Computed values

MACE-MPA-0 (machine-learned potential) gives CsRbAgSbCl6 [F-43m, cubic] a formation energy from the elements of -1.40 eV atom⁻¹.
r²SCAN predicts that InGaSe3 (indium gallium selenide) [P63/mmc, hexagonal] has a formation energy from the elements of -0.51 eV atom⁻¹.
PET-OMat-S (machine-learned potential) predicts that Rb2LiTe3 (rubidium lithium telluride) [Cmcm, orthorhombic] has a formation energy from the elements of -0.76 eV atom⁻¹.
WC predicts that the Mn-Fe-Pd compound Mn2FePd9 [P4/mmm, tetragonal] (remark: doubtful: it includes the strain energy of another functional's geometry) has a formation energy from the elements of -0.17 eV atom⁻¹.
PBEsol gives La2Ag2ZnSn [Pc] a formation energy from the elements of -0.43 eV atom⁻¹.
rev-vdW-DF2 predicts that AlB3As4 [Imm2, orthorhombic] has a formation energy from the elements of 0.21 eV atom⁻¹.
PBEsol gives Al4P2AsSb [Cm] a formation energy from the elements of -0.39 eV atom⁻¹.
PBE predicts that LaBiAl2O6 (lanthanum bismuth aluminum oxide) [R32, rhombohedral] has a formation energy from the elements of -2.69 eV atom⁻¹.
PET-OMAD-S (machine-learned potential) gives NaAu4Sb2 [R-3m] a formation energy from the elements of -0.09 eV atom⁻¹.
PBE+U predicts that CsFe2P6O18 [Cm, monoclinic] has a formation energy from the elements of -2.54 eV atom⁻¹.
LDA gives HfZr2Fe [P4/mmm] a formation energy from the elements of -0.12 eV atom⁻¹.
LDA gives Pd2Ni2SiGe3 [Pm] (remark: doubtful: it includes the strain energy of another functional's geometry) a formation energy from the elements of -0.40 eV atom⁻¹.
AM05 gives RbSr3AsSe2 [P4/mmm, tetragonal] a formation energy from the elements of -1.25 eV atom⁻¹.
PBE predicts that lead(II) titanate [I4/mcm, tetragonal] has a formation energy from the elements of -2.29 eV atom⁻¹. When PbTiO3 (macedonite, P4mm) is measured, the formation enthalpy is -1198.7 kJ/mol (298.15 K).
rev-vdW-DF2 gives Cd6S3Se2Te [P3m1, trigonal] a formation energy from the elements of -0.60 eV atom⁻¹.
PBE predicts that Hf2NbTi3C6 [C2/m] has a formation energy from the elements of -0.86 eV atom⁻¹.